Computed values

We ran r2SCAN meta-GGA on Ga<sub>2</sub>GeO<sub>5</sub> (space group Pnma) and found that its shear elastic modulus is 64 GPa and its elastic modulus (E) is 167 GPa.